DFT results

Calculations on Th2FeNiSb2 in I-42d, #122 with HSE06 yield a calculated band gap of 0.83 eV. With an optimally tuned hybrid with spin-orbit coupling, we obtain for HgF2·H2O in P21 a calculated band gap of 5.55 eV. With r2SCANh, we obtain for Ga15Al16Ge2As31 in R3m, #160 a calculated band gap of 0.83 eV. Calculations on Cs2CaSiO4 in Pca21 with HSE06 yield a calculated band gap of 5.44 eV. Calculations on Mg15V2O18 in P-31m, #162 with HSE06 yield a calculated band gap of 2.96 eV. With HSE06, we obtain for LiAl2SbO6 in R3, #146 a calculated band gap of 5.05 eV. Calculations on Be4HfO6 in I-42m, #121 with HSE06 yield a calculated band gap of 4.27 eV. Calculations on Ca3Nb2S7 in Cmc2_1, #36 with r2SCAN+rVV10 yield a calculated band gap of 0.22 eV.